* double perovskite InLiK₂F₆: r2SCAN avg. Bader charge (K) 0.90 e, avg. Bader charge (Li) 0.92 e, avg. Bader charge (In) 2.16 e, avg. Bader charge (F) -0.81 e
* BaMn2V2O8 [I41/acd]: r2SCAN+U 2p orbital population per O atom (occupied states) 5.0, mean energy of the filled oxygen 2p states measured from the valence band edge -3.49 eV